Q: What does DD-RSH-CAM give for a Na-on-Ga substitution in AlGa3P4 (No. 215) (an ordered alloy)?
A: The distance from the Na atom to its nearest neighbour, Ga (charge +4) is 2.52 Å, the displacement of the Na atom from the lattice site (charge +4) is 2.42 Å, the distance from the Na atom to its nearest neighbour, P (charge 0) is 2.61 Å, the displacement of the Na atom from the lattice site (charge 0) is 0.29 Å, the distance from the Na atom to its nearest neighbour, P (charge -1) is 2.57 Å and the displacement of the Na atom from the lattice site (charge -1) is 0.26 Å.